{"formula": "amorphous SiO2 with 4.1 OH per nm²", "case": "reaction O-H* + SiH2(NEt2)2 → O-SiH2(NEt2)* + HNEt2 (SiH2(NEt2)2 = bis(diethylamino)silane) at a full inhibitor layer of (dimethylamino)trimethylsilane (bound by SiMe3(NMe2) + H* → SiC3H9* + C2H7N; 2.8 per nm²), less one molecule per cell,, 1.45 nm² cell", "xc": "HSE06-D3(BJ)//r²SCAN+rVV10", "remark": "not checked against measurements; one patch of a glass that a learned potential made; the slab has a lower form", "transition-state level, with the zero of energy at the separated reactants [eV]": -0.20, "reaction barrier from the adsorbed state [eV]": 0.55, "ETS(inhibited) − ETS(uninhibited), each at its best site [eV]": 0.71, "reaction energy from the separated reactants to the adsorbed products [eV]": -1.09, "reaction energy between isolated reactants and isolated products [eV]": -0.68}